Simulation summary

Within r²SCAN, tungsten vanadium oxide (WV₃O₈) (space group Cmmm) (-1% biaxial strain in the (001) plane) is found to have a volume of 10 Å³/atom.
Within GGA-PBEsol, barium platinum oxide (Ba₆Pt₅O₁₅) (space group R32) is found to have a volume of 15 Å³/atom.
titanium tantalum indium carbide (Ti₃TaIn₂C₂) (space group P3m1) was studied in GAM, where its volume equals 15 Å³/atom.
silver sodium indium telluride (AgNaIn₂Te₄) (space group I4̄2m) was studied in GGA-PBEsol, where its volume equals 35 Å³/atom.
tin zinc sulfide (Sn₂Zn₅S₇) (space group R3m) was studied in r²SCAN, where its volume equals 22 Å³/atom.
MnLaNP (space group P4/nmm) (+3% biaxial strain in the (001) plane) was studied in DFT-LDA, where its volume equals 15 Å³/atom.
C5H4N2Se2 (space group P21/m) (-1% biaxial strain in the (010) plane) was studied in rVV10, where its volume equals 12 Å³/atom.
Within r²SCAN, intermetallic Ta₆MoW₄Fe (space group Imm2) is found to have a volume of 16 Å³/atom.
Sn5Pb4Si3 (space group P3m1) was studied in r²SCAN, where its volume equals 33 Å³/atom.
CrSbF6 (space group R-3) was studied in r²SCAN, where its volume equals 14 Å³/atom.
Within GGA-PBEsol, intermetallic PtNiAl₂ (space group P4/mmm) (P4/mmm order with 67% unlike pairs) is found to have a volume of 13 Å³/atom.
palladium iridium silicide (PdIrSi₂) (space group P4mm) was studied in GGA-PBEsol, where its volume equals 14 Å³/atom.
OsKOBr₄ (space group C2/m) (-0.8% uniaxial strain along [001]) was studied in r²SCAN+D3(BJ), where its volume equals 25 Å³/atom.
cadmium mercury zinc selenide (Cd₃HgZn₄Se₈) (space group R3m) (at 3 GPa) was studied in GGA-PBEsol, where its volume equals 24 Å³/atom.
MgNiGa (space group I4mm) was studied in MS0, where its volume equals 14 Å³/atom.
chromium manganese arsenide (CrMnAs₂) (space group Pmn2₁) (+0.5% biaxial strain in the (100) plane) was studied in GGA-PBEsol, where its volume equals 14 Å³/atom.